Calculated properties

At the PBEsol ΔSCF on HSE06 geometries level, a Si atom (bonded to 4 Si at 2.36 to 2.64 Å; 2.1 Å from the defect's centre; 6.9 Å into the Si from the interface) at a Si vacancy (charge -2; 6.7 Å into the Si from the interface) in a stack of SiO2-covered Si(110) (remark: atoms' shifts narrowly missed their lab check; one small model of the interface; the frozen core made Si's shifts 12% too large in test molecules) shows a ΔBE(Si 2p) vs. the interior mean of defect-free Si of -0.85 eV, a Si 2p core-level shift in the initial-state approximation, relative to the average for atoms inside the silicon in the absence of the defect of -0.68 eV and a final-state component of the Si 2p CLS (vs. defect-free Si interior average) of -0.17 eV. At the PBEsol ΔSCF on r²SCAN geometries level, the gold–vacancy pair in diamond cubic silicon (space group Fd-3m) (charge -1, atom: Si with 4 Si at 2.34 to 2.36 Å, 3.8 Å from the defect) (remark: such values missed their lab check; one k-point can split like atoms by about 0.3 eV; the frozen core may make Si's shifts 10 to 20% too large) shows a Si 2p XPS chemical shift relative to the defect-free host of -0.38 eV.